Simulation summary

SrRh3Ge2 (P6/mmm)
functional: r2SCAN
reflectance at a wavelength of 450 nm: 48 %
reflectance at a wavelength of 550 nm: 63 %
reflectance at a wavelength of 633 nm: 63 %
reflectance at a wavelength of 650 nm: 62 %

strontium gadolinium tantalate (Sr2GdTaO6) (P21/c)
functional: r2SCAN
energy above hull (E_hull): 0.0 meV per atom
atomisation energy per atom: 6.68 eV per atom
calculated density: 7.05 g/cm^3
DFT+SOC formation energy: -3.417 eV per atom

Rh4In3Sn (I4/mmm)
functional: r2SCAN
calculated E_g: 0.00 eV

C14H17N3O2 (P-1)
functional: r²SCAN+rVV10
distance between the nearest hydrogen and oxygen atoms: 0.99 Å
distance between the nearest hydrogen and nitrogen atoms: 1.01 Å
distance between the nearest carbon and hydrogen atoms: 1.08 Å
minimum C–C interatomic distance: 1.21 Å
distance between the nearest carbon and nitrogen atoms: 1.34 Å
distance between the nearest carbon and oxygen atoms: 1.43 Å

Zr4PtAu (P4/mcc)
functional: r2SCAN
number of 4d electrons per zirconium atom in filled states: 3.1
occupied Zr 4d band centre relative to E_F: -1.50 eV
number of 5d electrons per platinum atom in filled states: 8.8
occupied Pt 5d band centre relative to E_F: -4.28 eV
number of 5d electrons per gold atom in filled states: 9.5
occupied Au 5d band centre relative to E_F: -5.66 eV

Sr3Pd2As4 (C2/m)
functional: r2SCAN
density of states at the Fermi energy: 0.43 per eV per atom

MnFe3Co4 (Im-3m)
functional: r2SCAN
remark: metallic, and in good metals electrons carry most of the heat
electronic contribution to the thermal conductivity (WF law, PBEsol, 300 K): 180 W m⁻¹ K⁻¹
Pugh ratio (K/G): 1.63
longitudinal sound velocity: 6.69 km s⁻¹
S-wave velocity V_S: 3.89 km s⁻¹
Debye velocity: 4.31 km s⁻¹
Θ_D: 569 K
minimum lattice thermal conductivity κ_min: 1.6 W m⁻¹ K⁻¹

Ba2ScTcO6 (C2/m)
functional: r2SCAN
principal component of the electric field gradient at the scandium site: 0.68 ×10²¹ V/m²
EFG asymmetry parameter η at the Sc site: 0.39
magnitude of C_Q(Sc): 3.60 MHz
highest NQR transition frequency for Sc: 0.760 MHz

Rh4ZnSi2 (P4/mmm)
functional: r2SCAN
average volume per atom: 13.5 Å3/atom

La2Cu2Zn15 (R-3m)
functional: r2SCAN
interband ε_2 at 3 eV: 11
interband ε_2 at 5 eV: 6.6

Cu2Cr3AsS8 (R-3m)
functional: r2SCAN
number of 4p electrons per arsenic atom in filled states: 2.6
number of 3p electrons per sulfur atom in filled states: 4.6
occupied S 3p band centre relative to E_F: -3.38 eV

Ta2RhSe6 (C2/m)
functional: r²SCAN+rVV10
plasma frequency: 2.48 eV
RMS Fermi velocity: 4.31 ×10⁵ m/s
bulk resistivity × electron mean free path: 36.6 ×10⁻¹⁶ Ω m²
lowest Drude plasma frequency: 0.51 eV
highest plasma frequency ω_p in any direction: 4.14 eV
resistivity–mean free path product along the best axis: 13.6 ×10⁻¹⁶ Ω m²